Computed values

Crystal & Case & Method & Remark & Result \\
\hline
tetragonal BaTiO3(001) film (space group P4mm) between two short-circuited IrO2-terminated SrIrO3(001) electrodes & 17 cation planes thick, ending in BaO, cubic perovskite SrIrO3 strained to fit the film, abrupt single-domain model, planes counted from the interface that the polarization points away from & r²SCAN+rVV10 & not checked against measurements & average atoms-in-molecules (AIM) charge per cation in cation layer 13 1.56 e; average atoms-in-molecules (AIM) charge per cation in cation layer 14 2.30 e; average atoms-in-molecules (AIM) charge per cation in cation layer 15 1.56 e; average atoms-in-molecules (AIM) charge per cation in cation layer 16 2.29 e; average atoms-in-molecules (AIM) charge per cation in cation layer 17 1.56 e \\
a shorted capacitor of tetragonal (P4mm) PbTiO3 (001) between V(001) electrodes & 16 cation planes thick, ending in TiO2 below and PbO above, bcc V strained to fit the film, abrupt single-domain model, polarized away from the top interface, planes counted from the interface that the polarization points away from & r²SCAN+rVV10 & not checked against measurements; the electrode is strained by up to 7.9% & average atoms-in-molecules (AIM) charge per cation in cation layer 13 1.42 e; average atoms-in-molecules (AIM) charge per cation in cation layer 14 2.26 e; average atoms-in-molecules (AIM) charge per cation in cation layer 15 1.43 e; average atoms-in-molecules (AIM) charge per cation in cation layer 16 1.75 e \\